Simulation summary

Calculations on CaLuNi2As2 [P-3m1] with PET-OMat-S (machine-learned potential) yield a lowest zone-centre optic mode frequency (negative when imaginary) of 82.79 cm^-1.